- low-density a-InGaZnO4 model with ρ = 5.24 g·cm⁻³, O atom (neighbours Zn at 1.91 Å (which has 3 O), Ga at 1.91 Å (3 O), Zn at 1.92 Å (4 O), Zn at 2.11 Å (4 O); 2.74 Å from the defect) at an O vacancy (charge 0; the missing O was bonded to 1 In, 1 Ga and 1 Zn; nearest metals In at 1.4 Å, Ga at 1.4 Å, Zn at 2.6 Å, Zn at 3.4 Å and Zn at 3.5 Å): HSE06 on r2SCAN geometries (remark: such values missed their lab check; a learned potential made the glass) ¹⁷O QCC (C_Q) -2.11 MHz, asymmetry parameter η of the electric field gradient tensor 0.71